Simulation summary

crystal, case, functional, remark, ionization energy [eV]
molybdenum ditelluride, "ultrathin sheet, two layers, turned 180°, Te over Mo", PBE+D3(BJ), -, 4.68
InGaS₂, "ultrathin sheet, two layers, parallel, S over In", DFT-HSE06, doubtful, 6.80
InAlO₃, ultrathin sheet, r2SCAN+D4, doubtful, 8.38
zirconium disulfide, "ultrathin sheet, two layers, turned 180°, S over a deeper S", DFT (LDA), doubtful, 6.42
indium monotelluride, "ultrathin sheet, two layers, parallel, Te over Te", optB86b-vdW, -, 5.34
Ga₂TeSe, "ultrathin sheet, two layers, parallel, Te over a hollow", r2SCAN+D3(BJ), doubtful, 5.72
tungsten ditelluride, ultrathin sheet, WC, -, 4.76
MoSeTe, "ultrathin sheet, two layers, turned 180°, Te over Mo", revPBE, doubtful, 5.41
SnZnSe2, "sheet, two layers, parallel, Se over Se", SCAN, doubtful, 6.45
WSeTe, "sheet, two layers, turned 180°, Se over a hollow", RPBE, doubtful, 3.90
platinum disulfide, "ultrathin sheet, two layers, turned 180°, S over a deeper S", DFT (LDA), doubtful, 5.90
gallium(II) sulfide, "ultrathin sheet, two layers, parallel, S over Ga", r2SCAN+D3(BJ), -, 6.25
InGaSSe, "ultrathin sheet, two layers, parallel, S over Se", vdW-DF2, doubtful, 5.65
lead bromide, "ultrathin sheet, two layers, parallel, Br over Pb", optB88-vdW, -, 7.15
bismuth telluride, "ultrathin sheet, two layers, parallel, Te over Bi", DFT-HSE06, -, 5.30
PtSSe, sheet, DFT (LDA), doubtful, 6.53
WSSe, ultrathin sheet, DFT-PBE, doubtful, 4.99
platinum dioxide, "ultrathin sheet, two layers, parallel, O over O", DFT (LDA), -, 6.93
InGaSeTe, ultrathin sheet, PBE0@PBE, doubtful, 5.63
bismuth selenide, ultrathin sheet, PBE+D4, -, 5.93
Bi₂Te₂Se, "ultrathin sheet, two layers, parallel, Te over Bi", DFT-HSE06, -, 5.40
BiSbSTe₂, "ultrathin sheet, two layers, parallel, Te over Sb", HSE06@PBE, doubtful, 5.01
tin disulfide, "ultrathin sheet, two layers, parallel, S over Sn", HSEsol, -, 7.36
molybdenum disulfide, "ultrathin sheet, two layers, turned 180°, S over Mo", optB88-vdW, -, 5.68